[r²SCAN+rVV10] hydroxylated α-cristobalite SiO₂(101) (single silanols, 4.9 OH/nm²), band of the O-H stretch of weakly hydrogen-bonded OH bonded to Si (the higher in wavenumber of 2 such; 2 modes per cell) at the reacting site before the step O-SiMe3* + WF6 → O-WF5* + SiMe3F (earlier: SiMe3(NMe2) binds at O-H and loses NMe2 as HNMe2), 1.6 nm² cell (remark: not checked against measurements): IR intensity per cell with the field normal to the surface = 1.6 km/mol
[rev-vdW-DF2] otherwise adsorbate-free Si(001)(2×1), band of the Si-Cl stretch of Cl bonded to Si (one mode per cell) at the reacting site before the step Cl* + H* → HCl(g) (at neighbouring atoms of two dimers in one row (Si-Cl and Sn-H)), 2.4 nm² cell (remark: not checked against measurements): IR intensity per cell with the field normal to the surface = 27 km/mol